With transition-state theory on r2SCAN-D4//PBE0-D3(BJ) with Lindemann falloff, we obtain for the gas-phase reaction Al(EtCp)Cl2 → Al(CH3)Cl2 + cyclo[C(CH2)CHCHCHCH] (remark: the same calculation in ωB97M-V missed its lab check on main-group rates; a bond opens before this saddle, over an unknown barrier) an upper bound on the rate constant as log10(k/s⁻¹), 300 °C, 100 Pa N<sub>2</sub> of -3.8.
With transition-state theory on PBE0-D3(BJ) with Lindemann falloff, we obtain for the gas-phase reaction Al(EtCp)(CH3)2 → Al(CH3)3 + cyclo[C(CH2)CHCHCHCH] (remark: the same calculation in ωB97M-V missed its lab check on main-group rates; a bond opens before this saddle, over an unknown barrier) an upper bound on the rate constant as log10(k/s⁻¹), 300 °C, 100 Pa N<sub>2</sub> of -4.6.
With a collision-limit estimate on ωB97M(2)//PBE0-D3(BJ) with Lindemann falloff, we obtain for the gas-phase reaction Al(CH3CH(CH2)CH3)F2 → Al(CH3CH(CH2)CH3)F + F (remark: not checked against measurements) an upper bound on the rate constant as log10(k/s⁻¹), 300 °C, 100 Pa N<sub>2</sub> of -42.4.
Calculations on the gas-phase reaction HN(CH3)2 → CH3NHCH2 + H with a collision-limit estimate on PBE0-D3(BJ) with Lindemann falloff (remark: not checked against measurements) yield an upper bound on the rate constant as log10(k/s⁻¹), 300 °C, 100 Pa N<sub>2</sub> of -16.2.
Calculations on the gas-phase reaction Al(N(CH3)2)2(acac) → Al(N(CH3)2)(CH3N)(acac) + CH3 (acac: acetylacetonate) with a collision-limit estimate on PBE0-D3(BJ) with Lindemann falloff (remark: not checked against measurements) yield an upper bound on the rate constant as log10(k/s⁻¹), 300 °C, 100 Pa N<sub>2</sub> of -12.2.
With a collision-limit estimate on CCSD(T)//PBE0-D3(BJ) with Lindemann falloff, we obtain for the gas-phase reaction AlFI2 → AlI2 + F (remark: not checked against measurements) an upper bound on the rate constant as log10(k/s⁻¹), 300 °C, 100 Pa N<sub>2</sub> of -42.6.
Calculations on the gas-phase reaction NHNH → NHN + H with a collision-limit estimate on ωB97M-V//PBE0-D3(BJ) with Lindemann falloff (remark: not checked against measurements) yield an upper bound on the rate constant as log10(k/s⁻¹), 300 °C, 100 Pa N<sub>2</sub> of -13.5.
With a collision-limit estimate on PBE0-D3(BJ) with Lindemann falloff, we obtain for the gas-phase reaction WO2I → WOI + O (remark: not checked against measurements) an upper bound on the rate constant as log10(k/s⁻¹), 300 °C, 100 Pa N<sub>2</sub> of -45.8.
With a collision-limit estimate on PBE0-D3(BJ) with Lindemann falloff, we obtain for the gas-phase reaction AlBrCl2 → AlCl2 + Br (remark: not checked against measurements) an upper bound on the rate constant as log10(k/s⁻¹), 300 °C, 100 Pa N<sub>2</sub> of -22.9.
Calculations on the gas-phase reaction Al(C2H5)2(CH3O) → Al(C2H5)(CH3O)(CH2) + CH3 with a collision-limit estimate on ωB97M(2)//PBE0-D3(BJ) with Lindemann falloff (remark: not checked against measurements) yield an upper bound on the rate constant as log10(k/s⁻¹), 300 °C, 100 Pa N<sub>2</sub> of -12.9.
With a collision-limit estimate on ωB97M(2)//PBE0-D3(BJ) with Lindemann falloff, we obtain for the gas-phase reaction IrH(PF3)4 → Ir(PF3)4 + H (remark: not checked against measurements) an upper bound on the rate constant as log10(k/s⁻¹), 300 °C, 100 Pa N<sub>2</sub> of -14.4.
With a collision-limit estimate on CCSD(T)//PBE0-D3(BJ) with Lindemann falloff, we obtain for the gas-phase reaction NH2CH2CH2NH2 → CH2CH2NH2 + NH2 (remark: not checked against measurements) an upper bound on the rate constant as log10(k/s⁻¹), 300 °C, 100 Pa N<sub>2</sub> of -13.4.